Formula & Space group & Case & Theory & Remark & Result \\
\hline
Sc2RuNi & Fm-3m & - & MS2 & - & near-Fermi-level density of states (DOS, window half-width ≈ 0.2 eV) 0.402 states/eV per atom; avg. Fermi velocity v$_{F}$ 4.352 10⁵ m/s \\
Al3N2P & P31m & - & vdW-DF3-opt1 & doubtful: it includes the strain energy of another functional's geometry & formation energy from the elements -1.06 eV atom⁻¹ \\
MgBe$_{2}$Zn$_{2}$Se$_{5}$ & R3m & in the MgBe$_{2}$Zn$_{2}$S$_{5}$ lattice & HSE & - & computed band gap E$_{g}$ 3.02 eV \\
GeSi$_{3}$ & Cc & -3% uniaxial deformation along [100] & GGA-PBEsol & - & V/N 18.3 Å³ per atom \\
GaSF & R3m & - & HSE06+D3 & - & V/N 19.4 Å³ per atom \\
Gd$_{3}$RbNa$_{2}$S$_{6}$ & C2/m & - & B1WC & - & magnetic moment 1.75 μ_B/atom \\
MgHg$_{2}$Cd$_{2}$S$_{5}$ & Imm2 & - & HSE & - & a 4.147 Å; lattice parameter b 4.149 Å; unit cell dimension c 29.16 Å; crystal density 5.367 g cm⁻³; mean nearest-neighbor separation 2.525 Å \\
La$_{4}$Lu$_{2}$O$_{9}$ & P3m1 & - & HSE & - & computed band gap E$_{g}$ 5.31 eV \\
HfPd & Pmma & - & vdW-DF-cx & - & computed band gap E$_{g}$ 0.00 eV \\
TeSeO$_{6}$ & R$\bar{3}$ & - & N12-SX & - & computed lowest direct bandgap 2.710 eV \\
NaAgCaPbCl6 & R3 & - & GGA-PBEsol & - & bulk modulus K 31 GPa \\
Sc$_{4}$Se$_{3}$SCl$_{4}$ & Fmm2 & biaxially strained by +2% in the (001) plane, cell otherwise fixed & r²SCAN+D3(BJ) & without LO-TO splitting & top zone-centre optical mode 319 1/cm \\
MgIrGa & I4mm & - & BLYP & - & softest optical mode frequency at q = 0 (negative if unstable) 150.0 1/cm \\
BaSr$_{3}$O$_{4}$ & Pm$\bar{3}$m & under 4 GPa pressure & HSE & - & computed lowest direct bandgap 3.756 eV \\
CaGa2Se4 & P-42m & - & GGA-PBEsol & doubtful & ε$_{∞}$ (isotropic average) 6.007; isotropically averaged refractive index n(λ → ∞) 2.451 \\
NbCoSi & F$\bar{4}$3m & - & PET-OMat-S (machine-learned potential) & - & bulk modulus K 204 GPa \\